Simulation summary

DFT-r2SCAN predicts that La2CoNi3Ge4 (space group No. 115) has a ΔE_f of -0.67 eV atom⁻¹.